HSE06 gives Zn substituting for Mn in ZrMnGe2 (P4/nmm) (1 in 8) an electronic density of states near the Fermi level (within about 0.4 eV) of 0.293 states/eV per atom, a spin polarization P close to the Fermi level of -7.04 %, a total magnetization of the cell of 28.22 μ_B and a largest on-site spin moment of 4.174 μ_B.
r²SCAN gives calcium on the platinum site in Cr3Si-type Ti3Pt (1 out of 8) a substitutional energy of 5.91 eV.